| formula | symmetry | system | functional | remark | E_f [eV] |
|---|---|---|---|---|---|
| Ba2MgBiO6 | Fm-3m, #225 | neutral missing Ba atom, 30-atom cell, from the pure elements | PET-OMat-S (machine-learned potential) | - | 8.7 |
| CsScUSe5 | Cmcm, #63 | neutral native Sc interstitial, 32-atom cell, from the pure elements | vdW-DF-cx | doubtful: it includes the strain energy of another functional's geometry | -0.5 |